AlN, Al-site Mg next to a vacancy on the Al sublattice (MgAl–VAl), charge -1, spin 3/2, about Cs symmetry, nucleus: N with 3 Al at 1.86 to 1.89 Å, 3.49 Å from the atom with the most spin, mean of 2 alike; HSE06 hybrid DFT; smallest-magnitude principal value of the ¹⁴N hyperfine tensor -1.58 MHz; principal component of A(¹⁴N) with the second-largest magnitude -1.61 MHz; ¹⁴N hyperfine A-tensor eigenvalue with the largest absolute value 33.1 MHz; core-polarization correction to the ¹⁴N Fermi-contact hyperfine coupling -11.5 MHz